DFT results

We ran r2SCAN molecular dynamics on the recoil ejection of WO2 from the surface of (110) surface of tungsten, initially bare, with 4.7 oxygen atoms added per square nanometer (single trajectory, E_recoil = 14.04 eV, whole-group kick of WO2 (shared ligands counted) outward along the normal, 10 W-W + 4 O-W anchoring bonds, W depth 1.15 Å below the highest atom, 0.85 nm² cell at 0 K, departing fragment = kicked atoms + attached ligands − anything broken off) and found that its surface-ward force on the departing fragment at 15.47 fs is 7.92 eV/Å, its surface-ward force on the departing fragment at 34.3 fs is 4.20 eV/Å, its surface-ward force on the departing fragment at 54.7 fs is 1.39 eV/Å, its surface-ward force on the departing fragment at 75.7 fs is 3.49 eV/Å, its surface-ward force on the departing fragment at 99.7 fs is 5.98 eV/Å and its surface-ward force on the departing fragment at 137.82 fs is -2.03 eV/Å.
We ran r2SCAN molecular dynamics on the recoil ejection of HfF from the surface of amorphous HfO2 with 6.7 OH per nm², then with OH replaced by F at 6.7 per nm² (16.91 eV kick of the HfF group as a whole away from the surface along its normal, attached through 2 Hf-O and 3 Hf-F bonds, Hf 1.90 Å below the topmost atom, 1.19 nm² cell at 0 K, one trajectory, fragment = kicked atoms with any co-departing ligands, minus dropped ones) (remark: a learned potential made the glass) and found that its surface-ward force on the departing fragment at 173.86 fs is 2.68 eV/Å and its surface-ward force on the departing fragment at 222.71 fs is 0.82 eV/Å.